DFT results

Calculations on TlPuGeS4 (P-1) with r2SCAN+rVV10 yield an average net Bader charge per Tl atom of 0.70 e, an average net Bader charge per Pu atom of 1.86 e, an average net Bader charge per Ge atom of 1.38 e and an average net Bader charge per S atom of -0.98 e.
Calculations on TlAg2GaS4 (I-4) with r2SCAN yield an ab-plane hole mass of 1.2 m0 and an effective mass of holes in the c direction of 0.88 m0.
With r2SCAN, we obtain for orthorhombic Li2 Nb2 O7 Yb1 (Imm2, No. 44) a Nb–O nearest-neighbor distance of 1.87 Å, a Li–O nearest-neighbor distance of 2.03 Å and an Yb–O nearest-neighbor distance of 2.44 Å.
With r2SCAN, we obtain for rhombohedral O9 P3 Rb1 Zn1 (R32, No. 155) an ab-plane hole mass of 5.4 m0 and an effective mass of holes in the c direction of 12 m0.
With r2SCAN+U, we obtain for orthorhombic Ba1 Ce2 O4 (Pnma, No. 62) a magnetic moment per atom of 0.29 μ_B/atom.
With r2SCAN, we obtain for YAgMo2O8 (C2/m) an E_f of -2.32 eV atom⁻¹.
With r2SCAN, we obtain for hexagonal S1 Sn3 Zr5 (P63/mcm, No. 193) a calculated SOC-corrected band gap of 0.00 eV.
Calculations on CsCl-type CoBe with r2SCAN with spin–orbit coupling yield a spin magnetization of 0.33 T.